{"formula": "wurtzite magnesium selenide", "sg": "P6₃mc", "expt.": "MgSe (zinc blende, F-43m): band gap = 4.05 eV (300 K)", "xc": "HSE", "calculated bandgap energy [eV]": 3.65}
{"formula": "hexagonal MoNbSe₂Te₂", "sg": "P-6m2", "case": "at 3 GPa", "xc": "LDA", "calculated bandgap energy [eV]": 0.00}
{"formula": "trigonal Pb₃SeTe₂", "sg": "P-3m1", "xc": "HSE", "calculated bandgap energy [eV]": 0.96}
{"formula": "cubic perovskite strontium titanium oxide", "expt.": "band gap = 3.2 eV (bulk)", "xc": "GGA-PBE", "calculated bandgap energy [eV]": 1.80}
{"formula": "tetragonal ZrHfC₂O₈", "sg": "I-4m2", "case": "at 3 GPa", "xc": "HSE06@PBE", "calculated bandgap energy [eV]": 6.55}
{"formula": "rhombohedral InTlNP", "sg": "R3m", "case": "at 3 GPa", "xc": "LDA", "calculated bandgap energy [eV]": 0.00}
{"formula": "TaNbAsP", "sg": "Imm2", "case": "+6.75% shear strain between [001] and [010]", "xc": "BLYP", "calculated bandgap energy [eV]": 0.00}
{"formula": "MgZnO2", "sg": "P3m1", "case": "+2.4% biaxial strain in the (0001) plane", "expt.": "Mg0.5Zn0.5O (alloy): band gap = 4.5 eV (film)", "xc": "RPBE", "calculated bandgap energy [eV]": 1.87}
{"formula": "calcite calcium carbonate", "sg": "R-3c", "xc": "r²SCAN", "calculated bandgap energy [eV]": 5.80}
{"formula": "AgCrO2", "sg": "C2/m", "case": "-3% biaxial strain in the (100) plane", "expt.": "unstrained AgCrO2 (R-3m): band gap = 1.68 eV", "xc": "optB88-vdW", "calculated bandgap energy [eV]": 0.81}
{"formula": "monoclinic Sn₄Ge₄Se₇Te", "sg": "Pm", "case": "ε_[100] = +1%, uniaxial", "xc": "LDA", "calculated bandgap energy [eV]": 0.65}
{"formula": "PbAl2SnO6", "sg": "P4/mmm", "xc": "SCAN", "calculated bandgap energy [eV]": 0.00}